Computed values

alpha-Al2O3 (R-3c), Cu interstitial defect adjacent to substitutional La on the Al site, charge +3, spin 1, about C1 symmetry, nucleus: O with 4 Al at 1.90 to 2.13 Å and 1 Cu at 1.92 Å, 1.92 Å from the atom with the most spin | HSE06 | principal ¹⁷O hyperfine value (smallest in size): -4.42 MHz | principal ¹⁷O hyperfine value (middle in size): -4.52 MHz | principal ¹⁷O hyperfine value (largest in size): -49.9 MHz | core-polarization part of the isotropic ¹⁷O hyperfine coupling: 11.9 MHz
monoclinic HfO2, substitutional Sc on the Hf site, charge +1, spin 1, about C1 symmetry, nucleus: O with 2 Hf at 2.04 to 2.07 Å and 1 Sc at 2.16 Å, 2.56 Å from the atom with the most spin | HSE06 (remark: a lower, rearranged state exists) | principal ¹⁷O hyperfine value (smallest in size): 0.03 MHz | principal ¹⁷O hyperfine value (middle in size): 0.48 MHz | principal ¹⁷O hyperfine value (largest in size): -22.0 MHz | core-polarization part of the isotropic ¹⁷O hyperfine coupling: 6.34 MHz
monoclinic ZrO2 (P21/c), C on O's site next to C on O's site, charge +1, spin 1/2, on the O site with 3 Zr at a mean 2.09 Å and the O site with 3 Zr at a mean 2.09 Å, about C1 symmetry, nucleus: O with 4 Zr at 2.13 to 2.34 Å, 2.74 Å from the atom with the most spin | HSE06 | principal ¹⁷O hyperfine value (smallest in size): -3.28 MHz | principal ¹⁷O hyperfine value (middle in size): -3.31 MHz | principal ¹⁷O hyperfine value (largest in size): -9.09 MHz | core-polarization part of the isotropic ¹⁷O hyperfine coupling: 1.26 MHz